DFT results

| Compound | Symmetry | Theory | Remark | net magnetization [Bohr magnetons per atom] |
|---|---|---|---|---|
| CaSi2S5 | I-42d | r2SCAN meta-GGA | - | 0.00 |
| ScSbSe$_{3}$ | No. 15 | r²SCAN+rVV10 | - | 0.00 |
| YPt2Al | P63/mmc | r2SCAN meta-GGA | - | 0.00 |
| SnMg$_{2}$SeI$_{4}$ | No. 63 | r2SCAN meta-GGA | - | 0.00 |
| BaPtO2 | Pnma | r2SCAN meta-GGA | - | 0.00 |
| Sn$_{3}$SiO$_{12}$P$_{2}$ | No. 1 | r2SCAN meta-GGA | - | 0.00 |
| MgCdHfS4 | Imma | r²SCAN+rVV10 | - | 0.00 |
| Ta$_{3}$Sr$_{2}$Cs$_{2}$O$_{10}$ | No. 139 | r²SCAN+rVV10 | - | 0.00 |
| W2Se3S4 | C2 | r²SCAN+rVV10 | - | 0.00 |
| VInO$_{4}$ | No. 63 | r2SCAN meta-GGA | - | 0.00 |
| Mo$_{12}$AlLu$_{6}$GdO$_{48}$ | No. 1 | r2SCAN meta-GGA | the magnetic order is undecided | 0.10 |
| Na8Ag3Cd | P422 | r²SCAN+rVV10 | - | 0.00 |
| Au$_{12}$Ba$_{2}$Ge$_{7}$ | No. 147 | r2SCAN meta-GGA | - | 0.00 |
| TiCu$_{2}$Cs$_{2}$GeS$_{6}$ | No. 5 | r²SCAN+rVV10 | - | 0.00 |
| Zn$_{9}$Ir$_{15}$Co$_{8}$ | No. 156 | r2SCAN meta-GGA | the magnetic order is undecided | 0.00 |
| Bi$_{3}$Ba$_{6}$O$_{2}$ | No. 139 | r²SCAN+rVV10 | - | 0.00 |